DFT results

Task: estimate the rVV10 result for C<sub>6</sub>H<sub>9</sub>N<sub>3</sub>S<sub>2</sub> (P2<sub>1</sub>) (under biaxial strain of +3% in the (001) plane).
Answer: strain energy per atom 0.869 meV/atom and average in-plane stress (tensile positive) 0.444 GPa